Simulation summary

crystal & space group & case & method & volume [Å3/atom] \\
\hline
Nb$_{2}$PbS & Imm2 & - & SevenNet-0 (machine-learned potential) & 19 \\
MgMnTe2 & P-4m2 & +1.2% uniaxial strain along [001] & DFT-PBE & 33 \\
La$_{2}$PN & P4/mmm & - & DFT-r2SCAN & 24 \\
AuAlAsBr & R3m & - & SevenNet-0 (machine-learned potential) & 26 \\
HfV$_{2}$O$_{6}$ & C2 & - & DFT-PBEsol & 20 \\
titanium monosilicide (TiSi) & Cmmm & (001) plane strained biaxially by +3% & DFT-PBEsol & 15 \\
InGaPSb & P3m1 & under 6 GPa & DFT-PBEsol & 25 \\
CdZnSSe & P3m1 & (0001) plane strained biaxially by -1% & PET-OMat-S (machine-learned potential) & 25 \\
FeNiB$_{2}$ & Pmc2$_{1}$ & - & DFT-PBEsol & 8 \\
WMo & Imma & - & EAM (force field) & 16 \\
Nb7Co6 & R-3m & +1.5% biaxial strain in the (0001) plane & DFT-PBE & 15 \\
zirconium titanate (ZrTiO$_{4}$) & I$\bar{4}$m2 & ε_[001] = +3%, uniaxial & CHGNet 0.3.0 (machine-learned potential) & 13 \\
GaSr$_{2}$VO$_{6}$ & P4/mmm & - & PET-MAD-S 1.6 (machine-learned potential) & 11 \\
Fe$_{2}$CoPt$_{3}$Ni$_{2}$ & Pmm2 & (001) plane strained biaxially by +1% & DFT-PBEsol & 13 \\
Ga$_{5}$AlN$_{5}$P & P3m1 & (0001) plane strained biaxially by +3% & DFT-PBE & 13 \\
SrHfNi2Ga2 & Imm2 & at a pressure of 0.5 GPa & DFT-r2SCAN & 18 \\